DFT results

According to r²SCAN+rVV10, hydroxylated α-Al2O3(1-102), with 4.1 terminal OH and 4.1 bridging OH per nm², after adsorbing 4.9 HF per nm² (1.22 nm^2 surface supercell) (remark: from a provisional projection; the starting surface has a lower form) has an ICOHP(F-Al), mean for added F bonded to 1 Al of -6.64 eV and an average F–Al ICOBI of added F atoms coordinated to 1 Al of 0.48.